At the r2SCAN level, the (0001) surface plane of hexagonal Ba3O26Si4Ta6 (space group P-62m) (top layer Ba3O3, then 6 O, from the bulk band edges) shows an electron affinity (EA) of 0.07 eV. According to r2SCAN with HSE06 band edges, a missing oxygen atom in tetragonal ordered Mg0.75Zn0.25O (space group P4/mmm) (defect at 1d (0.5, 0.5, 0.5), synthesis conditions under which it forms most readily) has an E_form (EF at midgap) of 1.81 eV. According to r2SCAN with HSE06 band edges, a missing oxygen atom in palmierite-type strontium phosphate (Wyck. 18h, x/a = 0.16, y/b = 0.84, z/c = 0.57) (remark: further charges may be stable) has a trap level Et − Ev (+2/0) of 3.12 eV and a trap depth Ec − Et (+2/0) of 4.32 eV. According to r2SCAN, the (100) surface plane of cubic BaRh2 (space group Fd-3m) (top layer half a plane of Ba, then 2 Rh) has an E_vac − EF of 2.46 eV. At the r2SCAN level, the (100) surface plane of orthorhombic Ge2Li7 (space group Cmmm) (top layer 2 Li, then Li3Ge) shows a γ_surf of 0.58 J m⁻². According to r2SCAN+rVV10 with HSE06 band edges, F on S's site in RbNaS (space group P4/nmm) has a trap level Et − Ev (+1/0) of 2.72 eV and a trap depth Ec − Et (+1/0) of 0.74 eV. According to r2SCAN+rVV10 with HSE06 band edges, a carbon-for-antimony substitution in rhombohedral Au3K3Sb2 (space group R-3m) (optimal growth conditions for forming the defect) has an E_f(q = +3, EF = E_VBM) of 3.46 eV, an E_f(q = +2, EF = E_VBM) of 2.92 eV, an E_f(q = +1, EF = E_VBM) of 2.62 eV and an E_f(q = -1, EF = E_VBM) of 4.48 eV. At the r2SCAN level, the (110) surface plane of cubic BrGa3Ge3Na4O12 (space group P-43n) (top layer half a plane of Na2O2Br, then GaGe, from the bulk band edges) shows an electron affinity (EA) of 3.37 eV. At the r2SCAN with HSE06 band edges level, a fluorine-for-oxygen substitution in t-lanthanum vanadate (optimal growth conditions for forming the defect) shows an E_form (EF at midgap) of -0.07 eV. At the r2SCAN+rVV10 level, monoclinic Al2Cl8Eu (space group P2/c) shows a layer exfoliation energy of 8.8 meV Å⁻², a layer exfoliation energy (ΔE_exf) of 36 meV/atom, an E_exf (lower-energy stacking) of 9.1 meV Å⁻² and a monolayer ionization energy of 4.40 eV. At the r2SCAN level, diffusion of the Sc_Be-v_Be complex in wurtzite beryllium oxide (space group P6_3mc) (q=-1) shows a migration barrier within the (0 0 1) plane of 2.38 eV and an upper bound on the 3D migration barrier of 2.72 eV. At the r2SCAN+rVV10 with HSE06 band edges level, a hydrogen interstitial defect in monoclinic Ca2S5Sb2 (space group P2_1/c) shows a trap level Et − Ev (+1/-1) of 1.19 eV and a trap depth Ec − Et (+1/-1) of 0.95 eV. According to r2SCAN, the (010) surface plane of orthorhombic Nb5O17Sr5 (space group Pnnm) (top layer O, then Sr) has an outward relaxation of surface O atoms relative to the slab center of -0.06 Å. At the r2SCAN+rVV10 with HSE06 band edges level, a missing silver atom in tetragonal AgIn5Se8 (space group P-42m) (remark: further charges may be stable) shows a no-phonon line energy for electron trapping by the defect in charge state 0 of 0.67 eV, a Franck-Condon shift dFC for capture of an electron by a center of charge 0 of 0.49 eV, a mean phonon energy ħω for electron capture at q = 0 of 18 meV, a Huang–Rhys factor S (lower bound, electron capture, q = 0) of 27.0 and a classical barrier for nonradiative electron capture in the 0 charge state of 0.02 eV. According to r2SCAN, a single copper impurity atom in layered perovskite distrontium ruthenate (remark: it replaces Ru) has a dissolution energy at saturation of 0.21 eV, a volume difference relative to the pure host of 2.4 Å³ per solute atom and an impurity moment μ_imp of 0.7 μB. At the r2SCAN+rVV10 level, CuC5O2N2H3Br (space group Pmc21) shows a layer exfoliation energy of 23.8 meV Å⁻², a layer exfoliation energy (ΔE_exf) of 45 meV/atom, a monolayer density of states at the Fermi level of 0.13 per eV per atom and a monolayer WF of 4.38 eV.